gas-phase dissociative ionization e⁻ + P(OH)(OiPr)2 → P(OH)(OiPr)⁺ + OiPr + 2 e⁻; ωB97M-V//ωB97X-D3(BJ) (remark: not checked against measurements); thermochemical onset at 0 K: 10.44 eV
gas-phase ion-pair formation e⁻ + Pt(NH2)(acac) → Pt(NH2)⁺ + acac⁻ + e⁻, acac: acetylacetonato; r2SCAN-D4//ωB97X-D3(BJ) (remark: not checked against measurements); thermochemical onset at 0 K: 9.57 eV